DFT results

Q: What does r²SCAN+rVV10 give for a 4-layer stack of BN in Ab Bc Cb Bc stacking (stacking written from the bottom layer up, anion sites capitalized) (remark: not checked against measurements)?
A: The average electrostatic potential at the atoms of layer 2 relative to those of layer 1 (layers numbered from the bottom) is 142.1 mV, the net electron transfer from layer 1 to the overlying layer 2 is -3.29 ×10¹² cm⁻², the average electrostatic potential at the atoms of layer 3 relative to those of layer 2 (layers numbered from the bottom) is 3.5 mV, the net electron transfer from layer 2 to the overlying layer 3 is 0.00 ×10¹² cm⁻², the average electrostatic potential at the atoms of layer 4 relative to those of layer 3 (layers numbered from the bottom) is -25.8 mV and the net electron transfer from layer 3 to the overlying layer 4 is 0.17 ×10¹² cm⁻².

Q: What does DFT (LDA) give for a 3-layer stack of WSi2N4 in AbBcBbA BcCaCcB CaAbAaC stacking (stacking written from the bottom layer up, anion sites capitalized) (remark: not checked against measurements)?
A: The average electrostatic potential at the atoms of layer 2 relative to those of layer 1 (layers numbered from the bottom) is 140.6 mV and the average electrostatic potential at the atoms of layer 3 relative to those of layer 2 (layers numbered from the bottom) is 135.7 mV.

Q: What does rev-vdW-DF2 give for a 3-layer stack of GaSe in AbbA CaaC AbbA stacking (stacking written from the bottom layer up, anion sites capitalized) (remark: not checked against measurements)?
A: The average electrostatic potential at the atoms of layer 2 relative to those of layer 1 (layers numbered from the bottom) is 35.9 mV and the average electrostatic potential at the atoms of layer 3 relative to those of layer 2 (layers numbered from the bottom) is -35.9 mV.

Q: What does DFT (LDA) give for a 5-layer stack of WSe2 in AbA BaB AcA BaB AbA stacking (sites lettered from the bottom, anions in capitals) (remark: not checked against measurements)?
A: The average electrostatic potential at the atoms of layer 2 relative to those of layer 1 (layers numbered from the bottom) is 12.1 mV, the average electrostatic potential at the atoms of layer 3 relative to those of layer 2 (layers numbered from the bottom) is -61.7 mV, the average electrostatic potential at the atoms of layer 4 relative to those of layer 3 (layers numbered from the bottom) is 61.7 mV and the average electrostatic potential at the atoms of layer 5 relative to those of layer 4 (layers numbered from the bottom) is -12.1 mV.

Task: estimate the rev-vdW-DF2 result for 3L-WS<sub>2</sub> in the AbA-BcB-CbC configuration (stacking written from the bottom layer up, anion sites capitalized) (remark: not checked against measurements).
Answer: average electrostatic potential at the atoms of layer 2 relative to those of layer 1 (layers numbered from the bottom) -52.5 mV and average electrostatic potential at the atoms of layer 3 relative to those of layer 2 (layers numbered from the bottom) -8.7 mV

Q: What does r²SCAN+rVV10 give for a 5-layer stack of MoS2 in AbA BaB AcA CaC AcA stacking (stacking written from the bottom layer up, anion sites capitalized) (remark: not checked against measurements)?
A: The average electrostatic potential at the atoms of layer 2 relative to those of layer 1 (layers numbered from the bottom) is 7.7 mV, the net electron transfer from layer 1 to the overlying layer 2 is -0.10 ×10¹² cm⁻², the average electrostatic potential at the atoms of layer 3 relative to those of layer 2 (layers numbered from the bottom) is -55.8 mV, the net electron transfer from layer 2 to the overlying layer 3 is 1.78 ×10¹² cm⁻², the average electrostatic potential at the atoms of layer 4 relative to those of layer 3 (layers numbered from the bottom) is -1.4 mV and the net electron transfer from layer 3 to the overlying layer 4 is -0.02 ×10¹² cm⁻².

Q: What does DFT (LDA) give for a 3-layer stack of GaS in AbbA CaaC AccA stacking (stacking written from the bottom layer up, anion sites capitalized) (remark: not checked against measurements)?
A: The average electrostatic potential at the atoms of layer 2 relative to those of layer 1 (layers numbered from the bottom) is 30.1 mV and the average electrostatic potential at the atoms of layer 3 relative to those of layer 2 (layers numbered from the bottom) is -5.9 mV.

Q: What does optB86b-vdW give for a 4-layer stack of InSe in AbbA CaaC BccB CbbC stacking (sites lettered from the bottom, anions in capitals) (remark: not checked against measurements)?
A: The average electrostatic potential at the atoms of layer 2 relative to those of layer 1 (layers numbered from the bottom) is 27.5 mV, the average electrostatic potential at the atoms of layer 3 relative to those of layer 2 (layers numbered from the bottom) is 6.2 mV and the average electrostatic potential at the atoms of layer 4 relative to those of layer 3 (layers numbered from the bottom) is -22.0 mV.